Simulation summary

The reaction Ge-H* + AlCl3 → Ge-AlCl2* + HCl (ligand exchange on a hydrogen-ended surface) on H-saturated Ge(100)-(2×1) dimer surface, one H per dimer atom (slab model with a 1.28 nm² lateral cell) was studied in ωB97M-V//r2SCAN+rVV10 (remark: not checked against measurements; a higher saddle may lie on the way; other bonds change too), where its activation barrier relative to the adsorbed state equals 1.69 eV, its E$_{TS}$ relative to separated reactants equals 0.78 eV, its ΔE‡_rev (adsorbed products) equals 0.49 eV and its maximum uphill energy along the full pathway through desorption, from any state to any later one equals 1.69 eV.
Within rev-vdW-DF2//r2SCAN+rVV10, the reaction H2(g) + Cl* → H* + HCl(g) (exchange with a surface group; the molecule's H atom bonds to the surface group's Cl atom, and the rest of the molecule stays on the surface) at a surface Ga atom on GaSb (110) surface, otherwise clean (Sb-H at a neighbouring site, 1.58 nm² periodic surface cell) (remark: not checked against measurements) is found to have an activation barrier relative to the adsorbed state of 0.94 eV, an E$_{TS}$ relative to separated reactants of 0.87 eV, a ΔE‡_rev (adsorbed products) of 0.17 eV and a maximum uphill energy along the full pathway through desorption, from any state to any later one of 1.21 eV.